r2SCAN+U, with PBEsol+U's ε∞ predicts that spiroffite-type Co₂O₈Te₃ has a maximum zone-center phonon frequency with LO-TO splitting of 749 cm⁻¹ and a Δn(0) of 2.023.
r2SCAN+U, with HSE06's ε∞ gives Sr3Fe2O5 (Immm) a maximum zone-center phonon frequency with LO-TO splitting of 651 cm⁻¹ and a maximum refractive index n over all polarization directions of 2.23.
r2SCAN+U, with HSE06's ε∞ predicts that O₁₂V₅ (P2₁/c) has a maximum zone-center phonon frequency with LO-TO splitting of 1044 cm⁻¹ and a maximum refractive index n over all polarization directions of 2.30.
r2SCAN+U, with HSE06's ε∞ gives MgO₁₀V₄ (P1̄) a maximum zone-center phonon frequency with LO-TO splitting of 1006 cm⁻¹ and a maximum refractive index n over all polarization directions of 2.30.
r2SCAN+U, with HSE06's ε∞ gives calcite-type FeBO3 (R-3c) a maximum zone-center phonon frequency with LO-TO splitting of 1377 cm⁻¹.
r2SCAN+U, with HSE06's ε∞ predicts that FeO₂₄P₆Sb₃ (R3) has a maximum zone-center phonon frequency with LO-TO splitting of 1284 cm⁻¹ and a Pekar factor 1/ε_∞ − 1/ε_0 of 0.212.
r2SCAN+U, with HSE06's ε∞ gives orthorhombic chromium molybdate (Pbcn) a maximum zone-center phonon frequency with LO-TO splitting of 1013 cm⁻¹ and a Δn(0) of 0.124.
r2SCAN, with HSE06's ε∞ predicts that gadolinium indate (P6₃cm) has a maximum zone-center phonon frequency with LO-TO splitting of 645 cm⁻¹.
r2SCAN+U, with HSE06's ε∞ predicts that Ca₂H₆NiO₆ (P2₁/c) has a maximum zone-center phonon frequency with LO-TO splitting of 3745 cm⁻¹ and a Δn(0) of 1.22.
r2SCAN, with HSE06's ε∞ predicts that GdO₃RbZn (Cmcm) has a maximum zone-center phonon frequency with LO-TO splitting of 596 cm⁻¹.
r2SCAN+U, with HSE06's ε∞ gives Mg2VO3 (Immm) a maximum zone-center phonon frequency with LO-TO splitting of 702 cm⁻¹ and a maximum refractive index n over all polarization directions of 1.97.
r2SCAN, with HSE06's ε∞ gives GaGd₃S₆ (Cmc2₁) a maximum zone-center phonon frequency with LO-TO splitting of 378 cm⁻¹.
r2SCAN, with HSE06's ε∞ predicts that Ca2ScRuO6 (P21/c) has a maximum zone-center phonon frequency with LO-TO splitting of 770 cm⁻¹.
r2SCAN+U, with HSE06's ε∞ predicts that Fe₉Ga₂O₁₂ (P1̄) has a maximum zone-center phonon frequency with LO-TO splitting of 616 cm⁻¹ and a Δn(0) of 0.37.
r2SCAN, with HSE06's ε∞ gives FeO₅SbSr (Pbam) a maximum zone-center phonon frequency with LO-TO splitting of 746 cm⁻¹ and a Δn(0) of 0.57.
r2SCAN+U+rVV10, with HSE06's ε∞ predicts that β-ferric molybdate has a maximum zone-center phonon frequency with LO-TO splitting of 1007 cm⁻¹ and a total bandwidth of hyperbolic dispersion of 252 cm⁻¹.